{"compound": "Al11 N1 O15", "space_group": "#1", "system": "(101) slab", "method": "r2SCAN", "surface formation energy [J m-2]": 2.0}